Calculated properties

With r²SCAN, we obtain for rhombohedral CsTcI6 (R-3m, No. 166) a ΔH_f of -0.58 eV atom⁻¹.
Calculations on hexagonal RbPbBi (P6_3mc, No. 186) with PET-MAD-S 1.6+D3(BJ) (machine-learned potential) yield a ΔH_f of -0.38 eV atom⁻¹.
Calculations on rhombohedral Ru2CoNi2Al3 (R3m, No. 160) with GGA-PBEsol yield a ΔH_f of -0.44 eV atom⁻¹.
Calculations on SrPdNi4 (P-6m2) with GGA-PBEsol yield a ΔH_f of -0.05 eV atom⁻¹.